HSE run on CaB3C2N (space group #5) finished: volume = 11.4 Å³ per atom
r²SCAN run on ZnAl2S4 (space group I-4) finished: crystal density = 2.82 g/cm3, energy relative to the most stable decomposition products = -23 meV atom⁻¹, cohesive energy = 4.12 eV atom⁻¹; vs measured: ZnAl2S4 (β', P63mc): density = 2.63 g/cm³ (298 K)